Simulation summary

Task: estimate the PBEsol+D3(BJ) result for Ba3Sr3As2PBr3 [Cm].
Answer: formation energy -1.89 eV per atom

Task: estimate the DFT (LDA) result for Sc2ZrAg3 [P4/mmm].
Answer: formation energy -0.22 eV per atom

Task: estimate the DFT-PBEsol result for Sr2Si3Ge [Pmm2].
Answer: formation energy -0.40 eV per atom

Task: estimate the PET-MAD-S 1.6 (machine-learned potential) result for scandium palladium silicide (ScPdSi) [P6₃/mmc, #194].
Answer: formation energy -0.96 eV per atom

Task: estimate the DFT-PBEsol result for lead mercury selenide (PbHg₄Se₅) [I4̄m2, #119].
Answer: formation energy -0.20 eV per atom

Task: estimate the SCAN result for Ge1 Mg4 Mn4 Si1 Sn2 [Imm2, #44] (remark: doubtful: it includes the strain energy of another functional's geometry).
Answer: formation energy -0.17 eV per atom

Q: What does DFT-HSE06 give for C2 Ca1 La4 Sn2 Sr1 [I4/mmm, #139]?
A: The formation energy is -0.49 eV per atom.

Task: estimate the rev-vdW-DF2 result for intermetallic Ba₂ZnCu [P4/mmm, #123] (remark: doubtful: it includes the strain energy of another functional's geometry).
Answer: formation energy -0.09 eV per atom

Q: What does DFT (LDA) give for intermetallic NbMoCo₆ [P4/mmm, #123] (remark: doubtful: it includes the strain energy of another functional's geometry)?
A: The formation energy is -0.10 eV per atom.

Q: What does DFT-r2SCAN give for strontium tin selenide (Sr₂SnSe₃) [P3̄m1, #164]?
A: The formation energy is -1.69 eV per atom.

Q: What does vdW-DF2 give for intermetallic NiV [Pm3̄m, #221]?
A: The formation energy is 0.00 eV per atom.

Q: What does DFT-r2SCAN give for intermetallic La₂RuPd [Amm2, #38]?
A: The formation energy is -0.52 eV per atom.

Q: What does DFT (LDA) give for intermetallic Sc₃Co₂Ga [P4/mmm, #123] (remark: doubtful: it includes the strain energy of another functional's geometry)?
A: The formation energy is -0.48 eV per atom.

Task: estimate the N12 result for As1 In4 N1 P2 [Cm, #8].
Answer: formation energy 0.01 eV per atom

Task: estimate the DFT-HSE06 result for TaRhCoCu [F-43m].
Answer: formation energy -0.19 eV per atom

Q: What does PET-MAD-S 1.6+D3(BJ) (machine-learned potential) give for F4 S1 Se3 Zn4 [P1, #1]?
A: The formation energy is -1.48 eV per atom.

Task: estimate the DFT-PBEsol result for LaCuNiGe2 [I-4m2].
Answer: formation energy -0.66 eV per atom

Q: What does DFT-r2SCAN give for lanthanum gallium silicide (La₂GaSi₂) [P4/mbm, #127]?
A: The formation energy is -0.69 eV per atom.

Task: estimate the DFT-r2SCAN result for gold tin antimonide (Au₄SnSb) [P4/mmm, #123].
Answer: formation energy 0.03 eV per atom

Q: What does DFT-PBEsol give for intermetallic V₂CrFe [Fm3̄m, #225]?
A: The formation energy is -0.20 eV per atom.

Q: What does r2SCAN+D4 give for gold indium telluride (AuInTe₂) [P1, #1] (remark: doubtful: it includes the strain energy of another functional's geometry)?
A: The formation energy is -0.25 eV per atom.

Q: What does MACE-MPA-0+D3(BJ) (machine-learned potential) give for barium lanthanum oxide (BaLa₂O₄) [Fd3̄m, #227]?
A: The formation energy is -3.39 eV per atom.

Task: estimate the DFT-r2SCAN result for AuAgIn2 [Pm].
Answer: formation energy -0.14 eV per atom

Q: What does DFT-HSE06 give for hafnium molybdenum nitride (HfMo₂N) [P4/nmm, #129]?
A: The formation energy is -0.89 eV per atom.

Task: estimate the DFT-HSE06 result for Cu1 Ga1 Hg2 S2 Te2 [P1, #1].
Answer: formation energy -0.39 eV per atom

Task: estimate the DFT-PBEsol result for niobium titanium silicide (NbTiSi₂) [Pmn2₁, #31].
Answer: formation energy -0.76 eV per atom

Task: estimate the SevenNet-l3i5 (machine-learned potential) result for intermetallic NbPd₂ [Immm, #71].
Answer: formation energy -0.42 eV per atom

Q: What does DFT-PBEsol give for Br1 I3 In1 K1 Rb2 [Pm, #6]?
A: The formation energy is -1.41 eV per atom.

Q: What does optB88-vdW give for TaNb3CN [Cm] (remark: doubtful: it includes the strain energy of another functional's geometry)?
A: The formation energy is -0.75 eV per atom.

Q: What does DFT-r2SCAN give for Hf2 O1 Pb1 S5 Sr1 [Imm2, #44]?
A: The formation energy is -1.90 eV per atom.

Task: estimate the N12 result for Ba3Pd3Zn3GaSi2 [Cm].
Answer: formation energy -0.44 eV per atom

Task: estimate the DFT-PBEsol result for osmium ruthenium antimonide (OsRuSb₄) [P2/m, #10].
Answer: formation energy -0.15 eV per atom